First-principles data

LAK on r²SCAN geometries gives a Ga atom (bonded to 5 O; 2.14 Å from the defect) at an O vacancy holding one H (charge +1; as H on metal; the missing O was bonded to 3 Ga; nearest metals Ga at 1.6 Å, Ga at 2.1 Å, Ga at 2.7 Å, Ga at 2.8 Å and In at 3.3 Å) in melt-quenched amorphous InGaZnO4 (quench rate 3 K/ps) (remark: such values missed their lab check; a learned potential made the glass; includes a lasting rearrangement of the glass) a ⁷¹Ga NMR quadrupolar coupling parameter C_Q of -24.1 MHz. HSE06 on r²SCAN geometries gives a Ga atom (bonded to 4 O; 3.77 Å from the defect) at an O vacancy holding one H (charge -1; as H on metal; the missing O was bonded to 1 Ga and 2 Zn; nearest metals Ga at 1.5 Å, Zn at 1.7 Å, Zn at 1.8 Å, Zn at 2.7 Å and Ga at 3.3 Å) in amorphous In-Ga-Zn oxide (In:Ga:Zn = 1:3:6) (remark: such values missed their lab check; a learned potential made the glass; metals trap two of the electrons, and in HSE06 such forms are almost never as stable as charge +1) a ⁷¹Ga NMR quadrupolar coupling parameter C_Q of -19.1 MHz. r²SCAN with semicore states predicts that a Ga atom (bonded to 4 O at 1.84 to 1.87 Å) (the higher in coupling of 2 such) in amorphous mixed oxide of indium, gallium and zinc in the atomic proportions 2:2:1 (quenched structure 8, no defects) (remark: such values missed their lab check; a learned potential made the glass; the sign means little, as η is near 1) has a ⁷¹Ga NMR quadrupolar coupling parameter C_Q of 13.6 MHz. LAK on r²SCAN geometries gives a Ga atom (bonded to 6 O; to 4 O without the defect; 3.95 Å from the defect) at interstitial H (charge -1; as H on metal; nearest metals In at 1.9 Å, In at 2.0 Å, Zn at 2.8 Å, In at 2.9 Å and Ga at 3.2 Å) in amorphous mixed oxide of indium, gallium and zinc in the atomic proportions 1:4:1 (remark: such values missed their lab check; a learned potential made the glass; usually not the lowest form at this charge) a ⁷¹Ga NMR quadrupolar coupling parameter C_Q of 26.3 MHz. HSE06 on r²SCAN geometries predicts that a Ga atom (bonded to 4 O at 1.86 to 1.88 Å) in amorphous Ga2O3 (defect-free, quenched sample 2) (remark: such values missed their lab check; a learned potential made the glass) has a ⁷¹Ga NMR quadrupolar coupling parameter C_Q of 5.5 MHz. r2SCAN meta-GGA gives a Ga atom (bonded to 5 O; to 4 O without the defect; 3.90 Å from the defect) at an O vacancy holding one H (charge +1; as H on metal; the missing O was bonded to 3 Ga; nearest metals Ga at 1.7 Å, Ga at 2.0 Å, Ga at 2.2 Å, Ga at 3.5 Å and Ga at 3.5 Å) in amorphous mixed oxide of indium, gallium and zinc in the atomic proportions 1:3:2 (remark: such values missed their lab check; a learned potential made the glass; the sign means little, as η is near 1) a ⁷¹Ga NMR quadrupolar coupling parameter C_Q of 24.9 MHz and a η_Q of 0.91. HSE06 on r²SCAN geometries gives a Ga atom (bonded to 4 O at 1.82 to 1.86 Å) (the 2nd highest in coupling of 3 such) in a-Ga-Zn-O (cation ratio Ga:Zn = 5:1) (quenched structure 1, no defects) (remark: such values missed their lab check; a learned potential made the glass) a ⁷¹Ga NMR quadrupolar coupling parameter C_Q of 7.8 MHz. r2SCAN meta-GGA gives a Ga atom (bonded to 4 O at 1.84 to 1.88 Å) (the higher in coupling of 2 such) in a-In-Ga-O (cation ratio In:Ga = 1:5) (quenched structure 1, no defects) (remark: such values missed their lab check; a learned potential made the glass) a ⁷¹Ga NMR quadrupolar coupling parameter C_Q of 26.3 MHz and a η_Q of 0.22. HSE06 on r²SCAN geometries gives a Ga atom (bonded to 5 O; to 4 O without the defect; 3.70 Å from the defect) at an O vacancy (charge +2; the missing O was bonded to 2 In and 1 Ga; nearest metals In at 2.1 Å, In at 2.4 Å, Ga at 2.6 Å, Ga at 3.6 Å and In at 3.7 Å) in amorphous In-Ga oxide (In:Ga = 1:1) (remark: such values missed their lab check; a learned potential made the glass; includes a lasting rearrangement of the glass) a ⁷¹Ga NMR quadrupolar coupling parameter C_Q of 20.6 MHz. r²SCAN with semicore states predicts that a Ga atom (bonded to 6 O at 1.94 to 2.15 Å) in amorphous mixed oxide of indium, gallium and zinc in the atomic proportions 4:1:1 (quenched structure 4, no defects) (remark: such values missed their lab check; a learned potential made the glass) has a ⁷¹Ga NMR quadrupolar coupling parameter C_Q of 14.5 MHz. HSE06 on r²SCAN geometries predicts that a Ga atom (bonded to 5 O; 3.98 Å from the defect) at an O vacancy (charge 0; the missing O was bonded to 3 In; nearest metals In at 1.3 Å, In at 1.9 Å, In at 2.5 Å, In at 3.6 Å and In at 3.6 Å) in amorphous mixed oxide of indium, gallium and zinc in the atomic proportions 10:1:1 (remark: such values missed their lab check; a learned potential made the glass; includes a lasting rearrangement of the glass; the sign means little, as η is near 1) has a ⁷¹Ga NMR quadrupolar coupling parameter C_Q of -13.2 MHz.